Computed values

We ran r²SCAN+SOC on the (110) surface plane of MgZr₂Pt intermetallic [P4mm] (4.7 Å film) and found that its electron work function is 3.7 eV.
When a slab cut parallel to the (111) plane of molybdenum dioxide (about 8 Å thick, with S for the outermost O) is calculated with DFT (LDA), the electron work function is 5.7 eV.
When the (100) surface of φ-AgIn2 [I4/mcm] (13.6 Å film) is calculated with r²SCAN+SOC, the electron work function is 4.1 eV.
We ran DFT (r2SCAN) on the (110) surface plane of Ra₂SrPtO₆ (radium strontium platinum oxide) [Fm3̄m] (9.1 Å film) and found that its electron work function is 4.6 eV.
When a slab cut parallel to the (101) plane of HfPt₂ intermetallic (about 13 Å thick ({301} on the underlying tetragonal axes), with Pd for the outermost Pt) is calculated with optB88-vdW, the electron work function is 4.6 eV.
When the (110) surface plane of TiNb₄Mo₅ intermetallic [P4/mmm] (6.8 Å film) is calculated with DFT (PBEsol), the electron work function is 4.7 eV.
When a slab cut parallel to the (100) plane of CdCoOS (about 11 Å thick (on the ordered crystal's own axes), with Ca for the outermost Cd) is calculated with DFT (PBEsol) (remark: doubtful: the cells may differ in a second way, such as a distortion that only some of them made, so their differences needn't come from the stated change), the electron work function is 4.3 eV.
When the (101̄0) surface plane of MgNi intermetallic [P6₃/mmc] (4.3 Å film) is calculated with r²SCAN+rVV10, the electron work function is 3.8 eV.
We ran hybrid DFT (HSE06) on the (100) surface of Pt2CuGa [I4/mmm] (9.9 Å film) and found that its electron work function is 4.9 eV.
We ran DFT (LDA) on the (112̄0) surface plane of Co₂Cu₅ intermetallic [R3̄m] (6.2 Å film) and found that its electron work function is 4.4 eV.
We ran hybrid DFT (HSE06) on a slab cut parallel to the (010) plane of Sc₃In₂Se₆ (scandium indium selenide) (about 12 Å thick (on the ordered crystal's own axes), with Ga for the outermost In) and found that its electron work function is 5.2 eV.
We ran DFT (r2SCAN) on the (110) surface plane of Pd₃Ni₂ intermetallic [C2/c] (8.2 Å film) and found that its electron work function is 4.7 eV.
We ran mBEEF on a slab cut parallel to the (010) plane of InPd₄Sb₃ (indium palladium antimonide) (about 11 Å thick (on the ordered crystal's own axes), with P for the outermost Sb) and found that its electron work function is 5.1 eV.
When the (100) La₅P₄Sb surface [C2/m] (6.2 Å film) is calculated with vdW-DF-cx, the electron work function is 2.7 eV.
When the (100) surface plane of BaMgCu intermetallic [P4/nmm] (10.8 Å film) is calculated with DFT (PBEsol), the electron work function is 3.0 eV.
When the (110) surface plane of ScCrO₄ (scandium chromium oxide) [I4₁/amd] (4.8 Å film) is calculated with DFT (PBEsol), the electron work function is 5.3 eV.
We ran mBEEF on the (110) surface plane of Mg₂NiAg intermetallic [P4/mmm] (15.2 Å film) and found that its electron work function is 4.1 eV.
We ran rVV10 on a sheet of Ni3GaTe2 [P63/mmc] (2 layers) and found that its electron work function is 4.4 eV.
When a slab cut parallel to the (111) plane of CoPt₃ intermetallic (about 11 Å thick, with Ti for the outermost Co) is calculated with PBEsol+SOC, the electron work function is 5.4 eV.
When the (100) surface plane of KMnTe₂ (potassium manganese telluride) [I4̄m2] (4.3 Å film) is calculated with vdW-DF-C09, the electron work function is 4.5 eV.
We ran DFT (PBEsol) on a slab cut parallel to the (101̄1) plane of zirconium diboride (about 13 Å thick, with Hf for the outermost Zr) and found that its electron work function is 4.4 eV.
We ran DFT (PBEsol) on the (100) surface plane of Ni₅Al₃ intermetallic [Pbam] (7.4 Å film) and found that its electron work function is 4.5 eV.
When the (110) surface plane of LaY₅Al₄ intermetallic [P4/mmm] (10.0 Å film) is calculated with hybrid DFT (HSE06), the electron work function is 3.3 eV.
When the (101) surface plane of Ti₄MoIr₅ intermetallic [P4/mmm] (8.5 Å film) is calculated with r²SCAN+SOC, the electron work function is 3.9 eV.
We ran DFT (PBEsol) on the (001) surface plane of Sr₂Pt₂Al₃ intermetallic [C2/m] (6.5 Å film) and found that its electron work function is 3.6 eV.
We ran r²SCAN+rVV10 on the (010) Ni₃Sb₂As₂ surface [P2₁/c] (9.5 Å film) and found that its electron work function is 4.8 eV.
We ran DFT (PBEsol) on the (110) surface plane of Y₂PtAl intermetallic [P4/mmm] (7.5 Å film) and found that its electron work function is 3.7 eV.
When the (110) surface of Ni2MoGe3 [Pmc21] (9.8 Å film) is calculated with BEEF-vdW, the electron work function is 4.8 eV.
When the (110) surface of Ta3Ag2 [I4/mmm] (9.5 Å film) is calculated with r²SCAN-L, the electron work function is 4.6 eV.
When the (110) surface plane of Ti₄IrCu intermetallic [P4/mmm] (4.2 Å film) is calculated with hybrid DFT (HSE06), the electron work function is 4.2 eV.
When the (11-20) surface of Hf2InC [R3m] (6.6 Å film) is calculated with HSE12s, the electron work function is 3.5 eV.
We ran DFT (r2SCAN) on the (110) surface of VMn2Co [Fm-3m] (4.0 Å film) (remark: doubtful) and found that its electron work function is 4.5 eV.